- ZrSc2Pt3Pd3In3 in Imm2, +2% biaxial strain in the (100) plane: r2SCAN meta-GGA longest Pt–neighbour distance in the first coordination sphere 2.920 Å, lattice strain perpendicular to the (100) planes -1.963 %
- Cs2Mg2Si2O7 in P-31m, no. 162: PET-OMAD-S (machine-learned potential) lowest zone-center optical phonon frequency (negative if imaginary) 56.63 cm-1, average κL at 300 K 3.747 W/m-K, κL perpendicular to c at 300 K 2.812 W/m-K, c-axis lattice thermal conductivity at 300 K 5.616 W/m-K, average lattice thermal conductivity of the isotopically pure crystal at 300 K 3.776 W/m-K